First-principles data

GGA-PBEsol run on rhombohedral Na₅HCl₄(112̄0) surface in R3̄m, 7.8-Å-thick slab finished: EA = 1.7 eV
LDA run on orthorhombic strontium peroxide(100) surface in Cmcm, 7.7-Å-thick slab finished: EA = 1.1 eV
rVV10 run on trigonal Hf₃S₅Te in P31m, atomically thin sheet, 4L (remark: doubtful) finished: EA = 5.1 eV
HSE run on monoclinic K₅H₃F₂(010) surface in C2/m, 7.7-Å-thick slab finished: EA = 0.7 eV